First-principles data

TPSS predicts that MgNTi3 in Pm-3m, #221 has an enthalpy of formation of -0.7 eV atom⁻¹.

PBEsol predicts that MoO8Ta2 in Cmm2, #35 (+1.6% biaxial strain in the (100) plane) (remark: doubtful) has an average electron effective mass of 5.04 m₀.

HSEsol+SOC predicts that BaCl6Si in Fm-3m, #225 has an average electron effective mass of 0.55 m₀.

PBEsol predicts that Ir6TiV in P-6m2, #187 has a volume of 14 Å³ per atom.

WC gives Hf2Pd12ScTi in I4/mmm, #139 a DOS within ~0.4 eV of E_F of 0.162 states/eV per atom.

r²SCAN predicts that BaO6SrZr2 in Imm2, #44 has a volume of 14 Å³ per atom.

PBEsol predicts that CuPS3 in P4_2/mnm, #136 (at 2 GPa) has a hole effective mass (harmonic mean over directions) of 1.216 m₀.

r²SCAN predicts that BaLaS5Ti2 in P4/mmm, #123 has a DOS within ~0.2 eV of E_F of 0.443 states/eV per atom, an isotropic shear modulus μ (Hill approximation) of 40.54 GPa, an E_Hill of 103.4 GPa, an elastic stiffness coefficient c11 of 170.1 GPa, an elastic stiffness coefficient c12 of 69.09 GPa and an elastic stiffness coefficient c13 of 30.78 GPa.

PET-OMat-S (machine-learned potential) gives CdHg5S3Se3 in P3m1, #156 a volume of 29 Å³ per atom.

LDA gives CsF6In2K in R3, #146 (+1.6% biaxial strain in the (10-10) plane) (remark: doubtful) an average electron effective mass of 0.67 m₀.

BEEF-vdW predicts that Cu2HgS2Se2Sn in P1, #1 has a reflectance at 589 nm of 31.87 %, a n at 589 nm of 3.016, an extinction coefficient k at 589 nm of 1.256, a n at 193 nm of 2.104 and an extinction coefficient k at 193 nm of 1.687.

OFR2 predicts that FeIr4Si2 in R-3m, #166 has a volume of 14 Å³ per atom.